TmH2 [Fm-3m] by r2SCAN meta-GGA => vibrational free energy at 50 K 140 meV/atom, vibrational free energy at 100 K 138 meV/atom, vibrational free energy at 200 K 129 meV/atom, vibrational free energy at 298 K 116 meV/atom, vibrational free energy at 600 K 54 meV/atom, vibrational free energy at 1000 K -70 meV/atom
orthorhombic titanium ruthenium oxide TiRu₃O₈ [No. 71] by r2SCAN meta-GGA => vibrational free energy at 50 K 73 meV/atom, vibrational free energy at 100 K 72 meV/atom, vibrational free energy at 200 K 66 meV/atom, vibrational free energy at 298 K 52 meV/atom, vibrational free energy at 600 K -23 meV/atom, vibrational free energy at 1000 K -177 meV/atom